DFT results

| Compound | Space group | Theory | Computed band gap [eV] |
|---|---|---|---|
| TlAgCdS2 | P2/c | HSE06 | 1.64 |